First-principles data

We ran HSE06//r2SCAN+rVV10 on an isolated Cu adatom on clean β-Si3N4(0001) (remark: the same calculation in r2SCAN+rVV10 missed its lab check on barriers; the surface is metastable, as it has a lower form) and found that its Ed (hopping, easiest direction) is 0.562 eV.
We ran r2SCAN on the F–Mg complex (F(i)–Mg(Ga)) in GaN (ground-state structure at each charge state q) (remark: not checked against measurements) and found that its (0/−) charge transition level above the VBM is 0.51 eV, its pressure coefficient of the (0/-1) transition level relative to the valence band maximum is -2 meV/GPa and its pressure coefficient of the energy separation from the (0/-1) level up to the CBM is 38 meV/GPa.